Computed values

TaLaO₄ (P2/c) / GGA-PBEsol / mean distance from the La site to its 8 nearest neighbours: 2.490 Å